crystal	case	method	remark	Maxwell-averaged electron ionisation rate coefficient ⟨σv⟩ at T$_e$ = 2 eV [m³/s]	Maxwell-averaged electron ionisation rate coefficient ⟨σv⟩ at T$_e$ = 3 eV [m³/s]	Maxwell-averaged electron ionisation rate coefficient ⟨σv⟩ at T$_e$ = 5 eV [m³/s]	Maxwell-averaged electron ionisation rate coefficient ⟨σv⟩ at T$_e$ = 10 eV [m³/s]
gaseous HfCl2(OH)2	name: dichlorodihydroxohafnium	binary-encounter-Bethe (BEB) theory on Hartree-Fock orbitals with an ωB97M-V threshold	not checked against measurements; Hartree-Fock's electronic state may differ from DFT's	1.6e-16	1.8e-15	1.4e-14	8.3e-14
gaseous IF2	name: iodine difluoride	binary-encounter-Bethe (BEB) theory on Hartree-Fock orbitals with an ωB97M-V threshold	not checked against measurements	6e-17	6.2e-16	5e-15	3.1e-14
gaseous Bi(OH)2	name: dihydroxobismuth	binary-encounter-Bethe (BEB) theory on Hartree-Fock orbitals with an ωB97M-V threshold	not checked against measurements	4e-16	2.3e-15	1.2e-14	5.7e-14
gaseous W(CO)4(PF3)	name: tetracarbonyl(trifluorophosphine)tungsten	binary-encounter-Bethe (BEB) theory on Hartree-Fock orbitals with an ωB97M-V threshold	not checked against measurements; its ionization threshold is unsure; Hartree-Fock's electronic state may differ from DFT's	7.5e-16	4.5e-15	2.4e-14	1.2e-13